Within r²SCAN+rVV10 shifted to the HSE06 gap, LaBiS3 (P21/m) is found to have a theoretical absorption threshold measured from the band-gap energy of 0.39 eV, a direct absorption edge (α = 10 μm⁻¹) of 2.76 eV, an absorption coefficient at 589 nm from direct transitions of 0.12 per μm and an ideal solar cell efficiency η (thickness L = 0.5 μm, direct absorption) of 14.5 %. triclinic Pm3AgO6 (#2) was studied in r²SCAN shifted to the HSE06 gap (remark: 4f levels left out), where its theoretical absorption threshold measured from the band-gap energy equals 0.20 eV, its direct absorption edge (α = 10 μm⁻¹) equals 3.02 eV, its absorption coefficient at 589 nm from direct transitions equals 0.00 per μm and its ideal solar cell efficiency η (thickness L = 0.5 μm, direct absorption) equals 8.5 %. Within r²SCAN+rVV10 shifted to the HSE06 gap, trigonal KNaOsBr6 (#163) is found to have a theoretical absorption threshold measured from the band-gap energy of 0.05 eV, a direct absorption edge (α = 10 μm⁻¹) of 1.60 eV, an absorption coefficient at 589 nm from direct transitions of 6.2 per μm and an ideal solar cell efficiency η (thickness L = 0.5 μm, direct absorption) of 19.2 %. Within r²SCAN+rVV10 shifted to the HSE06 gap, rhombohedral La7FeBr12 (#148) is found to have a theoretical absorption threshold measured from the band-gap energy of 0.04 eV, a direct absorption edge (α = 10 μm⁻¹) of 0.77 eV, an absorption coefficient at 589 nm from direct transitions of 11 per μm and an ideal solar cell efficiency η (thickness L = 0.5 μm, direct absorption) of 19.3 %. Within r²SCAN shifted to the HSE06 gap, monoclinic GeSi (#4) is found to have a theoretical absorption threshold measured from the band-gap energy of 1.32 eV, a direct absorption edge (α = 10 μm⁻¹) of 2.61 eV, an absorption coefficient at 589 nm from direct transitions of 0.25 per μm and an ideal solar cell efficiency η (thickness L = 0.5 μm, direct absorption) of 6.9 %. Within r²SCAN+rVV10 shifted to the HSE06 gap, monoclinic K3CeU2Se6 (#12) is found to have a theoretical absorption threshold measured from the band-gap energy of 0.00 eV, a direct absorption edge (α = 10 μm⁻¹) of 1.22 eV, an absorption coefficient at 589 nm from direct transitions of 10 per μm and an ideal solar cell efficiency η (thickness L = 0.5 μm, direct absorption) of 31.3 %. tetragonal FeRhTeO6 (#102) was studied in r²SCAN+U shifted to the HSE06 gap, where its theoretical absorption threshold measured from the band-gap energy equals 0.32 eV, its direct absorption edge (α = 10 μm⁻¹) equals 3.05 eV, its absorption coefficient at 589 nm from direct transitions equals 0.00 per μm and its ideal solar cell efficiency η (thickness L = 0.5 μm, direct absorption) equals 7.3 %. Within r²SCAN+rVV10 shifted to the HSE06 gap, orthorhombic Rb3Al2Bi3 (#63) is found to have a theoretical absorption threshold measured from the band-gap energy of 0.03 eV, a direct absorption edge (α = 10 μm⁻¹) of 1.83 eV, an absorption coefficient at 589 nm from direct transitions of 25 per μm and an ideal solar cell efficiency η (thickness L = 0.5 μm, direct absorption) of 26.7 %. CsSrPSe4 (P21/m) was studied in r²SCAN+rVV10 shifted to the HSE06 gap, where its theoretical absorption threshold measured from the band-gap energy equals 0.45 eV, its direct absorption edge (α = 10 μm⁻¹) equals 3.53 eV, its absorption coefficient at 589 nm from direct transitions equals 0.00 per μm and its ideal solar cell efficiency η (thickness L = 0.5 μm, direct absorption) equals 5.2 %. Within r²SCAN shifted to the HSE06 gap, rhombohedral Na3LiZr3Se8 (#166) is found to have a theoretical absorption threshold measured from the band-gap energy of 0.12 eV, a direct absorption edge (α = 10 μm⁻¹) of 2.51 eV, an absorption coefficient at 589 nm from direct transitions of 6.0 per μm and an ideal solar cell efficiency η (thickness L = 0.5 μm, direct absorption) of 29.2 %. Within r²SCAN+U+rVV10 shifted to the HSE06 gap, triclinic RbHgFe2Br8 (#2) is found to have a theoretical absorption threshold measured from the band-gap energy of 0.01 eV, a direct absorption edge (α = 10 μm⁻¹) of 2.91 eV, an absorption coefficient at 589 nm from direct transitions of 1.7 per μm and an ideal solar cell efficiency η (thickness L = 0.5 μm, direct absorption) of 18.9 %. Within r²SCAN+rVV10 shifted to the HSE06 gap, monoclinic Rb2NpI4Cl2 (#12) is found to have a theoretical absorption threshold measured from the band-gap energy of 0.25 eV, a direct absorption edge (α = 10 μm⁻¹) of 3.59 eV, an absorption coefficient at 589 nm from direct transitions of 0.00 per μm and an ideal solar cell efficiency η (thickness L = 0.5 μm, direct absorption) of 10.6 %. rhombohedral ammonium tin tribromide (#146) was studied in r²SCAN+rVV10 shifted to the HSE06 gap, where its theoretical absorption threshold measured from the band-gap energy equals 0.23 eV, its direct absorption edge (α = 10 μm⁻¹) equals 2.79 eV, its absorption coefficient at 589 nm from direct transitions equals 0.00 per μm and its ideal solar cell efficiency η (thickness L = 0.5 μm, direct absorption) equals 13.9 %. Rb3DyTm2Te6 (C2/m) was studied in r²SCAN+rVV10 shifted to the HSE06 gap (remark: 4f levels left out), where its theoretical absorption threshold measured from the band-gap energy equals 1.01 eV, its direct absorption edge (α = 10 μm⁻¹) equals 3.04 eV, its absorption coefficient at 589 nm from direct transitions equals 0.00 per μm and its ideal solar cell efficiency η (thickness L = 0.5 μm, direct absorption) equals 3.0 %. trigonal TlNpTiO6 (#149) was studied in r²SCAN shifted to the HSE06 gap, where its theoretical absorption threshold measured from the band-gap energy equals 0.06 eV, its direct absorption edge (α = 10 μm⁻¹) equals 3.08 eV, its absorption coefficient at 589 nm from direct transitions equals 0.00 per μm and its ideal solar cell efficiency η (thickness L = 0.5 μm, direct absorption) equals 13.5 %. monoclinic Li2HfSe3 (#12) was studied in r²SCAN shifted to the HSE06 gap, where its theoretical absorption threshold measured from the band-gap energy equals 0.66 eV, its direct absorption edge (α = 10 μm⁻¹) equals 2.86 eV, its absorption coefficient at 589 nm from direct transitions equals 0.00 per μm and its ideal solar cell efficiency η (thickness L = 0.5 μm, direct absorption) equals 7.1 %. monoclinic Ba2InTaS6 (#14) was studied in r²SCAN+rVV10 shifted to the HSE06 gap, where its theoretical absorption threshold measured from the band-gap energy equals 0.24 eV, its direct absorption edge (α = 10 μm⁻¹) equals 2.32 eV, its absorption coefficient at 589 nm from direct transitions equals 4.0 per μm and its ideal solar cell efficiency η (thickness L = 0.5 μm, direct absorption) equals 21.2 %. orthorhombic CuSbOSe (#39) was studied in r²SCAN shifted to the HSE06 gap, where its theoretical absorption threshold measured from the band-gap energy equals 0.52 eV, its direct absorption edge (α = 10 μm⁻¹) equals 2.43 eV, its absorption coefficient at 589 nm from direct transitions equals 1.8 per μm and its ideal solar cell efficiency η (thickness L = 0.5 μm, direct absorption) equals 16.8 %. Within r²SCAN shifted to the HSE06 gap, tetragonal BiCu2AlS4 (#121) is found to have a theoretical absorption threshold measured from the band-gap energy of 0.61 eV, a direct absorption edge (α = 10 μm⁻¹) of 2.54 eV, an absorption coefficient at 589 nm from direct transitions of 3.4 per μm and an ideal solar cell efficiency η (thickness L = 0.5 μm, direct absorption) of 16.3 %. hexagonal BaThN2 (#194) was studied in r²SCAN shifted to the HSE06 gap, where its theoretical absorption threshold measured from the band-gap energy equals 0.30 eV, its direct absorption edge (α = 10 μm⁻¹) equals 2.30 eV, its absorption coefficient at 589 nm from direct transitions equals 4.2 per μm and its ideal solar cell efficiency η (thickness L = 0.5 μm, direct absorption) equals 23.5 %. monoclinic Ga2Se5 (#12) was studied in r²SCAN+rVV10 shifted to the HSE06 gap, where its theoretical absorption threshold measured from the band-gap energy equals 0.54 eV, its direct absorption edge (α = 10 μm⁻¹) equals 2.58 eV, its absorption coefficient at 589 nm from direct transitions equals 0.00 per μm and its ideal solar cell efficiency η (thickness L = 0.5 μm, direct absorption) equals 11.9 %. orthorhombic SnGeSe2 (#31) was studied in r²SCAN+rVV10 shifted to the HSE06 gap, where its theoretical absorption threshold measured from the band-gap energy equals 0.51 eV, its direct absorption edge (α = 10 μm⁻¹) equals 1.98 eV, its absorption coefficient at 589 nm from direct transitions equals 19 per μm and its ideal solar cell efficiency η (thickness L = 0.5 μm, direct absorption) equals 18.5 %. orthorhombic NH4PbI3 (#62) was studied in r²SCAN shifted to the HSE06 gap + SOC, where its theoretical absorption threshold measured from the band-gap energy equals 0.03 eV, its direct absorption edge (α = 10 μm⁻¹) equals 2.91 eV, its absorption coefficient at 589 nm from direct transitions equals 0.00 per μm and its ideal solar cell efficiency η (thickness L = 0.5 μm, direct absorption) equals 12.6 %. Within r²SCAN+rVV10 shifted to the HSE06 gap, trigonal LiInZrBr6 (#163) is found to have a theoretical absorption threshold measured from the band-gap energy of 0.36 eV, a direct absorption edge (α = 10 μm⁻¹) of 2.61 eV, an absorption coefficient at 589 nm from direct transitions of 0.00 per μm and an ideal solar cell efficiency η (thickness L = 0.5 μm, direct absorption) of 11.3 %.